DFT results

[PBEsol] ScAuGa intermetallic [P63mc, No. 186]: density of states within about 0.2 eV of the Fermi level = 0.682 states/eV per atom
[PBE] HfSiC2 [R3m, No. 160]: lowest optical phonon at the zone centre (negative if imaginary) = 131.1 cm⁻¹, mean electronic relative permittivity = 11.85, long-wavelength refractive index (mean over directions) = 3.443
[r2SCAN] LiInW2O8 [C2/c], +4.5% shear strain between [100] and [010]: theoretical band gap = 3.4 eV
[AM05] BiNiO2S [P4mm]: density of states within about 0.2 eV of the Fermi level = 0.692 states/eV per atom, largest spin moment on one atom = 0.000 μB
[PBEsol] ordered In0.5Ga0.5P0.5As0.5 [P3m1, No. 156], under biaxial strain of -0.8% in the (0001) plane: strain normal to the (0001) plane = 0.381 %
[LAK] Ru2Si (ruthenium silicide) [P63/mmc, No. 194], at 3 GPa: magnetic moment = 0.4 μB per atom
[PBEsol] ZrF4 (zirconium fluoride) [Ccce, No. 68] (remark: doubtful: it includes the strain energy of another functional's geometry): formation energy = -3.7 eV per atom; vs measured: ZrF4 (C2/c): formation enthalpy -445 kcal/mol, or -3.86 eV/atom (single crystal, 298 K)
[GFN1-xTB (tight binding)] Pb3SnSeTe3 [P4/mmm, No. 123], uniaxially strained by -1% along [110]: volume = 28 Å³ per atom